First-principles data

V-Pd-Au compound VPdAu [I4mm], (110) slab, film 3.9 angstroms in thickness by hybrid DFT (HSE06) (remark: doubtful) => largest local magnetic moment (spin contribution) 2.355 μB
RaCuB2O5 [C2], neutral native Cu interstitial (Cu_i), 27 atoms per supercell by r2SCAN+rVV10 => largest local magnetic moment (spin contribution) 0.655 μB